Simulation summary

Compound  Space group  System  Method  Remark  Surface energy per unit area [J/m2]
SrCaAuAl  Amm2  (010) surface, 6.5 Å film  PBEsol  -  0.72
BiIn$_{3}$Te$_{4}$(100) surface  I4/mmm, tetragonal  film thickness 9.4 Å  PBEsol  -  0.28
Ir(311) surface  -  film thickness 10.4 Å  PBEsol  -  3.34
IrPtSi  F-43m  (110) surface, 8.0 Å film  r²SCAN  -  2.22
Hf$_{4}$SbAs$_{2}$P(11-20) surface  P-6m2, hexagonal  film thickness 3.8 Å  r2SCAN+rVV10  doubtful: it includes the strain energy of another functional's geometry  1.20
BaSc2As2  I4/mmm  (100) surface, 6.6 Å film  vdW-DF3-opt1  doubtful: it includes the strain energy of another functional's geometry  1.18
AuCaAs(11-20) surface  P-6m2, hexagonal  film thickness 6.5 Å  PBEsol  -  0.88
Zr$_{5}$Mg$_{4}$(100) surface  I4/mmm, tetragonal  film thickness 4.7 Å  r²SCAN  -  1.55
Mn3Co  P63/mmc  (0001) surface, 7.8 Å film  HSE06  doubtful: it includes the strain energy of another functional's geometry  2.92
InHBr(110) surface  C2/m, monoclinic  film thickness 12.7 Å  PBEsol  doubtful: the cells may differ in a second way, such as a distortion that only some of them made, so their differences needn't come from the stated change  0.11
RhIr$_{2}$Sc$_{4}$(10-11) surface  R-3m, rhombohedral  film thickness 7.6 Å  PET-OMAD-S (machine-learned potential)  -  1.72
BiLaBa(100) surface  I4/mmm, tetragonal  film thickness 9.9 Å  HSE06  doubtful: it includes the strain energy of another functional's geometry  0.57
L21 InAg$_{2}$Y(110) surface  -  film thickness 4.9 Å  PBEsol  -  1.12
AgSr$_{2}$(001) surface  C2/m, monoclinic  film thickness 15.0 Å  PBEsol  -  0.50
Al$_{2}$SrBa$_{2}$As$_{4}$(010) surface  C2/m, monoclinic  film thickness 4.2 Å  PET-OMat-S (machine-learned potential)  -  0.42
Zn$_{4}$CdS$_{2}$Se$_{3}$(100) surface  Imm2, orthorhombic  film thickness 5.9 Å  r2SCAN+D3(BJ)-ATM  doubtful: it includes the strain energy of another functional's geometry  0.57
Al$_{2}$InNAs$_{2}$(010) surface  Cm, monoclinic  film thickness 7.5 Å  r2SCAN+D3(BJ)  -  0.71
CoFe$_{2}$Mn(11-20) surface  P-6m2, hexagonal  film thickness 6.1 Å  PBEsol  doubtful  3.30
Ir$_{2}$CaSiGe(100) surface  I4mm, tetragonal  film thickness 4.1 Å  r²SCAN  -  1.78
BeH2  I-42d  (110) surface, 8.3 Å film  PET-OMat-S (machine-learned potential)  -  0.92
Ga$_{2}$IrCr(110) surface  Fm-3m, cubic  film thickness 4.3 Å  PBEsol+SOC  -  1.53
AlZnY$_{2}$(110) surface  Fm-3m, cubic  film thickness 5.0 Å  HSE06  doubtful: it includes the strain energy of another functional's geometry  1.21
AlAgCo$_{2}$(11-20) surface  P-6m2, hexagonal  film thickness 5.3 Å  PET-OMat-S (machine-learned potential)  -  1.34
SnMg$_{3}$Se$_{4}$(100) surface  I-42m, tetragonal  film thickness 15.4 Å  r²SCAN  -  0.83
YNi4GaAl2  R-3m  (10-10) surface, 4.6 Å film  r²SCAN  -  1.66
Zn$_{2}$Ni$_{6}$C(111) surface  Fm-3m, cubic  film thickness 12.5 Å  r2SCAN+rVV10  -  2.47
Hf2NiCu3Ga2  P3m1  (11-20) surface, 6.2 Å film  r²SCAN  -  1.95
Ir$_{3}$VCa$_{2}$(10-10) surface  P6$_{3}$/mmc, hexagonal  film thickness 4.7 Å  PBEsol  -  1.65
Sr$_{4}$SSe$_{3}$(110) surface  P2/c, monoclinic  film thickness 11.0 Å  r²SCAN  -  0.65
LuLaO2  R-3m  (11-20) surface, 6.7 Å film  SevenNet-l3i5 (machine-learned potential)  -  0.93
AuAgSb  F-43m  (110) surface, 13.6 Å film  PET-MAD-S 1.6 (machine-learned potential)  -  0.49
HgBa$_{2}$AsSb(010) surface  P2$_{1}$/m, monoclinic  film thickness 4.7 Å  HSE06  -  0.51